DFT (PBEsol) predicts that the (110) surface of RuCo2Ni2Al5 (P4mm) (4.1 Å film) has a mean nearest-neighbour distance of 2.443 angstrom, a slab thickness d between the centres of the outermost atoms of 2.267 angstrom and a minimum nearest-neighbour distance of 2.420 angstrom. SCAN+rVV10 gives the (001) orthorhombic La-Au compound LaAu surface (Pnma, No. 62) (t_film = 11.8 Å) (remark: doubtful: it includes the strain energy of another functional's geometry) a γ_surf of 1.21 J/m². TASK predicts that monoclinic At5Cs2Li3 (C2/m, No. 12) has a directional harmonic mean hole mass ⟨1/mh*⟩⁻¹ of 1.052 mₑ. HSE06 hybrid DFT gives Sc substituting for Ti in TiIrRhIn (I-4m2) (1 in 8) a density of states within about 0.4 eV of the Fermi energy of 0.216 states/eV per atom.